DFT results

DFT-PBE predicts that Ag3FBr2 (P-3m1) has a lowest ω$_{opt}$(Γ) (< 0 if imaginary) of 30.71 1/cm. PET-OMAD-S+D3(BJ) (machine-learned potential) predicts that Hf$_{2}$N$_{2}$S (P$\bar{3}$m1) has a lowest ω$_{opt}$(Γ) (< 0 if imaginary) of 120.7 1/cm. DFT-PBE gives ZrOS (F$\bar{4}$3m) a lowest ω$_{opt}$(Γ) (< 0 if imaginary) of -53.77 1/cm, an ε$_{∞}$ (isotropic average) of 10.42, a long-wavelength index of refraction (isotropic average) of 3.228 and a n$_{e}$ − n$_{o}$ of 0.000. DFT-r2SCAN predicts that ordered GaP$_{0.5}$Sb$_{0.5}$ (P$\bar{4}$m2) (+3% (001) biaxial strain) has a lowest ω$_{opt}$(Γ) (< 0 if imaginary) of 80.89 1/cm. RPBE predicts that B2NP (R3m) has a lowest ω$_{opt}$(Γ) (< 0 if imaginary) of 301.8 1/cm. SevenNet-l3i5 (machine-learned potential) predicts that Ge3Si5 (Amm2) (-2.4% uniaxial strain along [010]) has a lowest ω$_{opt}$(Γ) (< 0 if imaginary) of 90.47 1/cm. SevenNet-0 (machine-learned potential) gives brookite TiO$_{2}$ (-1.5% (100) biaxial strain) a lowest ω$_{opt}$(Γ) (< 0 if imaginary) of 105.7 1/cm. MACE-MPA-0 (machine-learned potential) gives MgHfO$_{3}$ (R3m) a lowest ω$_{opt}$(Γ) (< 0 if imaginary) of -65.75 1/cm. DFT-PBEsol gives Zn2Cd2Se3Te (P3m1) a lowest ω$_{opt}$(Γ) (< 0 if imaginary) of 28.16 1/cm. DFT-PBEsol gives Cu3Sn (P63/mmc) (+3% uniaxial strain along [1-100], other dimensions held) a lowest ω$_{opt}$(Γ) (< 0 if imaginary) of 79.43 1/cm. PBE+D3(BJ) predicts that ordered Mo$_{0.5}$W$_{0.5}$STe (P$\bar{6}$m2) (+0.75% (0001) biaxial strain) has a lowest ω$_{opt}$(Γ) (< 0 if imaginary) of 29.70 1/cm. DFT-PBE gives TiWAl6 (P4/mmm) (-2.4% biaxial strain in the (001) plane, other dimensions held) a lowest ω$_{opt}$(Γ) (< 0 if imaginary) of 136.4 1/cm. PET-OMAD-S (machine-learned potential) predicts that Sn$_{2}$Pb$_{3}$Ge$_{5}$ (R3m) has a lowest ω$_{opt}$(Γ) (< 0 if imaginary) of 15.97 1/cm. rigid-ion Morse (force field) gives ordered Mg$_{0.25}$Zn$_{0.75}$O (Cm) (+1.2% (100) biaxial strain) a lowest ω$_{opt}$(Γ) (< 0 if imaginary) of 116.5 1/cm. DFT-PBEsol gives YSc$_{4}$N$_{5}$ (I4/m) ((110)-plane biaxial strain: +2%, cell clamped out of plane) a lowest ω$_{opt}$(Γ) (< 0 if imaginary) of 139.1 1/cm. DFT (LDA) gives GaAl2As3 (Imm2) a lowest ω$_{opt}$(Γ) (< 0 if imaginary) of 82.48 1/cm. SevenNet-0 (machine-learned potential) predicts that ScTaO$_{2}$S$_{2}$ (R$\bar{3}$m) has a lowest ω$_{opt}$(Γ) (< 0 if imaginary) of -253.6 1/cm. DFT-PBE gives Nb2C (P-3m1) (+1% biaxial strain in the (0001) plane) a lowest ω$_{opt}$(Γ) (< 0 if imaginary) of 144.0 1/cm. MACE-MPA-0 (machine-learned potential) gives BaAuInAs$_{2}$ (P3m1) (under uniaxial strain of +3% in the [0001] direction, other dimensions fixed) a lowest ω$_{opt}$(Γ) (< 0 if imaginary) of 43.48 1/cm. PET-OMat-S (machine-learned potential) predicts that Zr2NCl (P-6m2) has a lowest ω$_{opt}$(Γ) (< 0 if imaginary) of 114.7 1/cm. rSCAN gives CaF2 (Fm-3m) (remark: doubtful) a lowest ω$_{opt}$(Γ) (< 0 if imaginary) of 275.7 1/cm. rVV10 predicts that WZrS$_{2}$Te$_{2}$ (P$\bar{6}$m2) has a lowest ω$_{opt}$(Γ) (< 0 if imaginary) of 20.45 1/cm. DFT (LDA) gives ordered Ge$_{0.3}$Si$_{0.7}$ (Cm) a lowest ω$_{opt}$(Γ) (< 0 if imaginary) of 90.80 1/cm. SevenNet-0 (machine-learned potential) gives Cu$_{2}$NiSn (Amm2) a lowest ω$_{opt}$(Γ) (< 0 if imaginary) of 64.81 1/cm. PBE+D3(BJ) gives CdI2-type MgI2 (P-3m1) a lowest ω$_{opt}$(Γ) (< 0 if imaginary) of 66.33 1/cm, an ε$_{∞}$ (isotropic average) of 4.397, a long-wavelength index of refraction (isotropic average) of 2.097 and a n$_{e}$ − n$_{o}$ of -0.119. vdW-DF-cx predicts that BiVO$_{4}$ (Cmmm) (with the lattice vectors of BiNbO$_{4}$) has a lowest ω$_{opt}$(Γ) (< 0 if imaginary) of -469.0 1/cm. CHGNet 0.3.0 (machine-learned potential) gives α-Zr (P6$_{3}$/mmc) (applied [0001]–[1$\bar{1}$00] shear of +3.38%) a lowest ω$_{opt}$(Γ) (< 0 if imaginary) of 47.76 1/cm. DFT-PBE predicts that Hg$_{2}$O (Pn$\bar{3}$m) has a lowest ω$_{opt}$(Γ) (< 0 if imaginary) of -246.5 1/cm. GFN1-xTB (tight binding) predicts that hcp Ru (P63/mmc) has a lowest ω$_{opt}$(Γ) (< 0 if imaginary) of 157.9 1/cm. SevenNet-0 (machine-learned potential) gives PrN (Fm$\bar{3}$m) (+0.5% (001) biaxial strain) a lowest ω$_{opt}$(Γ) (< 0 if imaginary) of 156.9 1/cm. DFT (LDA) gives GaAlNP (P3m1) a lowest ω$_{opt}$(Γ) (< 0 if imaginary) of 112.9 1/cm. GFN1-xTB (tight binding) predicts that zinc-blende SiGe (F-43m) (-0.8% biaxial strain in the (110) plane) has a lowest ω$_{opt}$(Γ) (< 0 if imaginary) of 335.2 1/cm.